a fit to the RPA's screening (on r2SCAN's bands) run on MgGa2GeN4 (Pmn2_1) finished: inverse screening length = 1.39 Å⁻¹
DFT (r2SCAN) run on MoC (P42mc), (001) surface finished: surface formation energy = 3.31 J m-2
r2SCAN+U run on CdMn3Si2O8 (Pmn2_1) finished: V/N = 12.1 Å3/atom
DFT (r2SCAN) run on BaCuSeCl(101) surface (P4/nmm) finished: surface formation energy = 0.10 J m-2